Computed values

Calculations on Mg4SSe2Te (space group Pmm2) with HISS yield a computed band gap of 3.0 eV.
With PBEsol, we obtain for nickel perrhenate (space group P-3m1) (biaxially strained by +3% in the (0001) plane, cell otherwise fixed) a magnetic moment per atom of 0.2 μB/atom.